DFT results

Within DFT-r2SCAN, Pd$_{6}$PtGe (Cmmm, #65) is found to have a colour CIELAB (L*) of 82, a colour CIELAB (a*) of 2, a colour CIELAB (b*) of 3 and a colour CIELAB (C*) of 4.
Within DFT-r2SCAN, Rb$_{2}$CaCeO$_{4}$ (P2/m, #10) is found to have a shear modulus of 41.4 GPa, a Young's modulus of 105 GPa, a Poisson ratio of 0.27, a density of 4.88 g/cm³, a hydrostatic bulk modulus of 74.8 GPa and a universal anisotropy index of 0.49.
Within r2SCAN+U, hexagonal perovskite RbNiCl$_{3}$ is found to have a bulk over shear modulus of 3.02, a longitudinal sound speed of 2.98 km/s, a transverse sound speed of 1.43 km/s, a mean sound speed of 1.61 km/s, a Debye temperature of 163 K and a minimum lattice thermal conductivity of 0.38 W/(m K).
Within DFT-r2SCAN, Ca3Cu6Al2 (Im-3m) is found to have a field gradient Vzz (Ca) of 2.74 ×10²¹ V/m², a field gradient's asymmetry (Ca) of 0.00, a quadrupole coupling size (Ca) of 2.70 MHz, a highest NQR line (Ca) of 0.578 MHz, a field gradient Vzz (Cu) of 5.23 ×10²¹ V/m² and a field gradient's asymmetry (Cu) of 0.07.